Computed values

| compound | symmetry | method | result |
|---|---|---|---|
| SrAu4Sn12 | Im-3 | DFT-r2SCAN | electron occupation of the 5d subshell per gold atom 9.5; centroid of the occupied Au 5d PDOS (E_F = 0) -5.37 eV; electron occupation of the 5s subshell per tin atom 1.6; centroid of the occupied Sn 5s PDOS (E_F = 0) -7.09 eV; electron occupation of the 5p subshell per tin atom 2.7; centroid of the occupied Sn 5p PDOS (E_F = 0) -2.87 eV |
| SrIrAl3 | Imma | DFT-r2SCAN | electron occupation of the 5d subshell per iridium atom 8.3; centroid of the occupied Ir 5d PDOS (E_F = 0) -3.50 eV; electron occupation of the 3p subshell per aluminum atom 2.3; centroid of the occupied Al 3p PDOS (E_F = 0) -3.20 eV |
| ZrPtCu | I4mm | DFT-r2SCAN | electron occupation of the 4d subshell per zirconium atom 3.1; centroid of the occupied Zr 4d PDOS (E_F = 0) -3.05 eV; electron occupation of the 5d subshell per platinum atom 8.9; centroid of the occupied Pt 5d PDOS (E_F = 0) -3.83 eV; electron occupation of the 3d subshell per copper atom 9.7; centroid of the occupied Cu 3d PDOS (E_F = 0) -3.28 eV |
| rubidium phosphate | Pnma | DFT-r2SCAN | electron occupation of the 4p subshell per rubidium atom 6.0; occupied Rb 4p band centre relative to the VBM -9.48 eV; electron occupation of the 3p subshell per phosphorus atom 1.1; occupied P 3p band centre relative to the VBM -4.19 eV; electron occupation of the 2p subshell per oxygen atom 5.2; occupied O 2p band centre relative to the VBM -1.93 eV |
| ScFe4Sn | F-43m | DFT-r2SCAN | electron occupation of the 5p subshell per tin atom 3.3; centroid of the occupied Sn 5p PDOS (E_F = 0) -3.61 eV |
| NpTi2O6 | C2/m | r2SCAN+U | electron occupation of the 6d subshell per neptunium atom 1.3; occupied Np 6d band centre relative to the VBM -4.23 eV; electron occupation of the 5f subshell per neptunium atom 3.7; occupied Np 5f band centre relative to the VBM -0.96 eV; electron occupation of the 3d subshell per titanium atom 1.9; occupied Ti 3d band centre relative to the VBM -4.27 eV |
| Tl3CeSb2Te6 | C2/m | r2SCAN+rVV10 | electron occupation of the 6s subshell per thallium atom 1.9; occupied Tl 6s band centre relative to the VBM -5.17 eV; electron occupation of the 6p subshell per thallium atom 1.1; electron occupation of the 5d subshell per cerium atom 1.8; electron occupation of the 4f subshell per cerium atom 1.2; occupied Ce 4f band centre relative to the VBM -0.12 eV |
| Mn3Cr3W2O16 | P1 | r2SCAN+U | electron occupation of the 2p subshell per oxygen atom 4.9; occupied O 2p band centre relative to the VBM -4.19 eV |